Calculated properties

| Formula | Space group | Functional | Electronic density of states near the Fermi level (within about 0.4 eV) [states/eV per atom] |
|---|---|---|---|
| Nb₅Si₃ (pentaniobium trisilicide) | #140 | r²SCAN+D3(BJ)-ATM | 0.391 |